Computed values

r²SCAN+rVV10 run on α-cristobalite SiO2(101) surface with 4.9 single silanol groups/nm², reaction O-WCl5* + NH3 → O-WCl4(NH2)* + HCl (co-reactant's ligand exchange; following O-H* + WCl6 → O-WCl5* + HCl; the grafted W is bonded to one O of the surface), 1.63 nm² supercell finished: outward dipole moment change Δμ per cell after the reaction step, relative to the surface before it, excluding any gas-phase product = -0.04 e Å
HSE06 run on 3R-molybdenum disulfide (space group R3m), K-for-Mo substitution (remark: a charge may not be stable) finished: (2-/3-) triple acceptor level above the valence band = 1.20 eV, (2-/3-) triple acceptor level below the conduction band = 0.10 eV